First-principles data

According to r²SCAN, orthorhombic ordered ZnS<sub>0.2</sub>Te<sub>0.8</sub> [No. 44] has a hole mass (harmonic mean over directions) of 0.380 m_e.
According to vdW-DF2, tetragonal Na<sub>2</sub>ZnOTe [No. 123] (remark: without LO-TO splitting) has a highest zone-center phonon of 348 cm⁻¹.
At the PET-OMAD-S (machine-learned potential) level, monoclinic VAsP [No. 12] shows a formation energy of -0.6 eV per atom.
According to GGA-PBEsol, orthorhombic BiMoN<sub>3</sub> [No. 26] (remark: without LO-TO splitting) has a highest zone-center phonon of 899 cm⁻¹.